r²SCAN predicts that Ca3Zn2 (space group Immm) has a zz component of the Zn electric-field-gradient tensor in its principal axis system of 2.51 ×10²¹ V/m², an asymmetry parameter of the electric field gradient at Zn of 0.53, a Zn quadrupolar coupling constant C_Q (absolute value) of 7.41 MHz and a highest zero-field quadrupole resonance frequency of the Zn nuclei of 2.12 MHz.
r2SCAN+U predicts that CaCmV2O6 (space group Pc) has a total magnetic moment of 4 μB per formula unit and a saturation magnetisation μ_0M_s of 0.41 T.
r2SCAN+rVV10 gives Cs2TlPbBr6 (space group P21/c) a Fermi-level density of states of 0.28 per eV per atom.
r2SCAN+rVV10 predicts that CsTlHgTe2 (space group P2/c) has a nearest-neighbour bond length d(Hg–Te) of 2.68 Å, a nearest-neighbour bond length d(Tl–Te) of 3.18 Å and a nearest-neighbour bond length d(Cs–Te) of 3.80 Å.
r²SCAN gives RbAgTcF6 (space group P-31c) a nearest-neighbour bond length d(Tc–F) of 1.95 Å, a nearest-neighbour bond length d(Ag–F) of 2.52 Å and a nearest-neighbour bond length d(Rb–F) of 2.78 Å.
r²SCAN gives Ni2CoSe4 (space group P-1) a Ni 3d electron count per atom (filled states) of 8.7, a DOS-weighted average of E − E_F over occupied Ni 3d states of -2.38 eV, a Co 3d electron count per atom (filled states) of 7.8, a DOS-weighted average of E − E_F over occupied Co 3d states of -1.94 eV, a Se 4p electron count per atom (filled states) of 4.4 and a DOS-weighted average of E − E_F over occupied Se 4p states of -4.16 eV.
r²SCAN gives Ba8ZnIn2 (space group C2/m) a bulk elastic modulus of 14 GPa.
r2SCAN shifted to the HSE06 gap+SOC predicts that CsBiBe2Br8 (space group R-3) has a long-wavelength index of refraction of 2.08, a high-frequency relative permittivity of 4.31, a refractive index at a wavelength of 589 nm of 2.24, a static electronic birefringence of 0.027, a double refraction for 589 nm light of 0.055 and a direct-transition absorption onset at α = 1 × 10⁴ cm⁻¹ of 2.62 eV.
r²SCAN predicts that La2Zr3Si4 (space group P21/c) has a mean La Bader volume of 22.3 Å^3, a mean Zr Bader volume of 16.7 Å^3 and a mean Si Bader volume of 25.3 Å^3.
HSE predicts that PuSbOSe2 (space group P4/nmm) has a calculated VBM–CBM gap of 0.00 eV.
r²SCAN gives Mn6AlSi (space group P4/mmm) an absorptive part of the interband relative permittivity at 0.5 eV of 49, an absorptive part of the interband relative permittivity at 0.75 eV of 35, an absorptive part of the interband relative permittivity at 1 eV of 24, an absorptive part of the interband relative permittivity at 1.25 eV of 24, an absorptive part of the interband relative permittivity at 1.5 eV of 22 and an absorptive part of the interband relative permittivity at 2 eV of 22.
r²SCAN predicts that SrPdAgSi2 (space group I-4m2) has a shear modulus of 47.0 GPa, a Young's modulus (Y) of 121 GPa, a Poisson ratio (ν) of 0.29, a density ρ of 6.19 g/cc, a bulk modulus −V(∂P/∂V) of 94.1 GPa and a universal anisotropy factor A_U of 0.18.
r2SCAN+rVV10 predicts that La6Co2Rh (space group P-31m) has an absorption cross section per unit volume of a small sphere in water from 400 to 700 nm of 15 μm²/μm³ and an absorption cross section per unit volume of a small sphere in water from 700 to 1350 nm of 5.2 μm²/μm³.
r2SCAN+rVV10 predicts that MnThTe3 (space group Cmcm) has a volume of 29.4 Å³ per atom.
r²SCAN predicts that Sr3Tl5 (space group Cmcm) has a volume of 32.3 Å³ per atom.
r2SCAN shifted to the HSE06 gap predicts that Cs3PdF6 (space group P4/mnc) has a refractive index at 589 nm (E ⊥ c) of 1.60 and a RI at 589 nm (along c) of 1.61.